LDA gives an isolated sheet of GeSb$_2$Te$_4$ (under an in-plane biaxial strain of +3%) (remark: doubtful: the gap is so narrow that the bands may be crossed or inverted) a calculated lowest direct bandgap of 0.342 eV.
PBE gives ZrSn$_2$HfO$_8$ (zirconium tin hafnium oxide) in I$\bar{4}$ (in the ZrSn$_2$GeO$_8$ lattice) a calculated lowest direct bandgap of 3.304 eV.
HSE06@PBE predicts that ordered Hf$_{0.25}$Zr$_{0.75}$S$_2$ in C222 has a calculated lowest direct bandgap of 1.415 eV.
LDA (VWN) predicts that fluorite-type SnO$_2$ in Fm$\bar{3}$m (in the ZrO$_2$ lattice) has a calculated lowest direct bandgap of 1.604 eV. As measured, unstrained SnO2 (rutile, P42/mnm) has a band gap of 3.5 eV.
PBE0 gives TiMg$_2$SiO$_6$ in R3 ([0001] axis strained by +3%, remaining dimensions unchanged) a calculated lowest direct bandgap of 5.889 eV.
GLLB-SC predicts that zinc-blende AlP in F$\bar{4}$3m has a calculated lowest direct bandgap of 4.609 eV. Experimentally, AlP (F-43m) has a smallest direct gap of 3.56 eV (300 K).
HSE06 predicts that SnWO5 in I4mm has a calculated lowest direct bandgap of 3.737 eV.
HSEsol predicts that Zn2ZrTiO6 in C2/m (-2% biaxial strain in the (001) plane) has a calculated lowest direct bandgap of 4.008 eV.
SCAN gives ordered Sn$_{0.5}$Ge$_{0.5}$O in P4mm a calculated lowest direct bandgap of 2.102 eV.
PBE0@PBE predicts that ordered Hf$_{0.75}$Zr$_{0.25}$O$_2$ in Cmmm has a calculated lowest direct bandgap of 6.179 eV.
HSE06@PBE gives Al$_2$Ga$_4$P$_5$As in Cm (+2% biaxial strain in (001), no Poisson relaxation) a calculated lowest direct bandgap of 1.970 eV.
rev-vdW-DF2 gives CdGeSb2Te5 in P3m1 (-0.75% biaxial strain in the (0001) plane) (remark: doubtful: the gap is so narrow that the bands may be crossed or inverted) a calculated lowest direct bandgap of 0.384 eV.
B3PW91 predicts that SnSSe in P2/m has a calculated lowest direct bandgap of 2.046 eV.
GW (G0W0 from PBE) gives NaMgBi intermetallic in P4/nmm a calculated lowest direct bandgap of 0.705 eV.
r²SCAN+D3(BJ) gives 1T-SnS$_2$ (shear strain of +3% between the [11$\bar{2}$0] and [1$\bar{1}$00] directions) a calculated lowest direct bandgap of 2.225 eV. In experiments on unstrained SnS2 (CdI2 type, P-3m1), the smallest direct gap is 2.88 eV (single crystal, forbidden direct transitions, optical absorption).
HSE06 predicts that PbSi$_7$C$_8$ in P3m1 (20 GPa) (remark: doubtful: the step to a band edge, which was taken from another method's bands, may not hold here) has a calculated lowest direct bandgap of 1.671 eV.